r²SCAN predicts that N on O's site near the interface of amorphous Al2O3 on ZnO(11-20) (2.3 Å into the ZnO from interface 1) (remark: one site in one model; a metastable level in HSE06; the same calculation in HSE06 missed its lab check) has an ε(+2/+1) − E_VBM, ZnO of 0.62 eV.